{"compound": "ethanethiol (EtSH) on the bare (100) facet of MgO", "system": "adsorbed without dissociation, 0.71/nm²", "method": "HSE06-D3//r2SCAN+rVV10", "remark": "not checked against measurements", "adsorption energy (negative if bound) [eV]": -0.71}
{"compound": "acetic acid adsorbed on Si(111), with one CH3 on each top Si atom", "system": "adsorbed without dissociation, 0.87/nm²", "method": "rev-vdW-DF2//r2SCAN+rVV10", "remark": "not checked against measurements", "adsorption energy (negative if bound) [eV]": -0.23}
{"compound": "InMe3 adsorbed on Ge(100)-(2×1), with one OH and one H on each dimer, and every OH on the same side of the row", "system": "adsorbed without dissociation, 0.78/nm²", "method": "RPBE-D3//r2SCAN+rVV10", "remark": "not checked against measurements; at best metastable, as a reacted form is lower in r2SCAN+rVV10", "adsorption energy (negative if bound) [eV]": -0.78}
{"compound": "SiClI3(ads) on TiSi(210) (Si-term., b < c < a)", "method": "RPBE//rev-vdW-DF2", "remark": "the same calculation in rev-vdW-DF2 missed its lab check; an adsorbate has partly split; some starts fell apart, so it may be short-lived", "adsorption energy (negative if bound) [eV]": -0.81, "formation energy (against HCl(g), SiH4(g), HI(g) and H2(g)) [eV]": -3.21}
{"compound": "chd ligand (1,3-cyclohexadiene) bound to the Mo(110) surface", "system": "chd: 1,3-cyclohexadiene", "method": "r2SCAN+rVV10//rev-vdW-DF2", "remark": "the same calculation in rev-vdW-DF2 missed its lab check", "adsorption energy (negative if bound) [eV]": -3.04, "formation energy (against CH4(g) and H2(g)) [eV]": 4.35}
{"compound": "pyrrole adsorbed on bare α-MoO3(010)", "system": "coverage 0.77 per nm², intact", "method": "rev-vdW-DF2//r2SCAN+rVV10", "remark": "the gap nearly closes, so it's sensitive to the cell and method", "adsorption energy (negative if bound) [eV]": -0.50}
{"compound": "SiPh(OMe)3 adsorbed on α-cristobalite SiO2(101) with 2.4 OSiMe3 and 2.4 OH per nm²", "system": "adsorbed without dissociation, 0.61/nm²", "method": "RPBE-D3//r2SCAN+rVV10", "remark": "not checked against measurements; one of several forms of this termination", "adsorption energy (negative if bound) [eV]": -0.74}
{"compound": "EtCOOH adsorbed on hydroxylated anatase TiO2(001), with 4.7 terminal OH per nm²", "system": "adsorbed without dissociation, 0.78/nm²", "method": "rev-vdW-DF2//r2SCAN+rVV10", "remark": "not checked against measurements; the real surface's reconstruction is left out", "adsorption energy (negative if bound) [eV]": -0.70}
{"compound": "SiCl2 adsorbed on Mo/Si-terminated tetragonal MoSi2(110)", "method": "rev-vdW-DF2", "remark": "this method missed its lab check", "adsorption energy (negative if bound) [eV]": -2.38, "formation energy (against HCl(g), SiH4(g) and H2(g)) [eV]": -2.58}
{"compound": "N2O/Ni(111) adsorption system", "method": "RPBE//rev-vdW-DF2", "remark": "the same calculation in rev-vdW-DF2 missed its lab check", "adsorption energy (negative if bound) [eV]": 0.42, "formation energy (against NH3(g), H2O(g) and H2(g)) [eV]": 4.79}
{"compound": "NO on clean RuAl(110)", "system": "adsorbed without dissociation, 1.00/nm²", "method": "RPBE", "remark": "the same calculation in r2SCAN+rVV10 missed its lab check; at best metastable, as a reacted form is lower in r2SCAN+rVV10", "adsorption energy (negative if bound) [eV]": -2.46}
{"compound": "tBuNH2 adsorbed on bare Ir(111)", "system": "adsorbed without dissociation, 0.98/nm²", "method": "vdW-DF2", "remark": "the same calculation in r2SCAN+rVV10 missed its lab check", "adsorption energy (negative if bound) [eV]": -1.10}